* S3 Se5 (P1), external pressure of 2 GPa: TASK calculated minimum vertical band gap 2.161 eV
* Cs1 F6 K1 Zr1 (P312): BEEF-vdW calculated minimum vertical band gap 6.358 eV